Computed values

| Compound | Space group | System | Functional | Lowest optical phonon at the zone centre (negative if imaginary) [cm⁻¹] |
|---|---|---|---|---|
| InAl3Sb4 | Pmm2 | - | SevenNet-l3i5 (machine-learned potential) | 39.55 |
| NaGaSi | P63/mmc | - | SevenNet-l3i5 (machine-learned potential) | 33.98 |
| monoclinic PtZrGe | P21/m | - | PBEsol | 69.19 |
| hexagonal BiInO2 | P63/mmc | -1.2% biaxial strain in the (11-20) plane | PET-OMat-S (machine-learned potential) | 25.55 |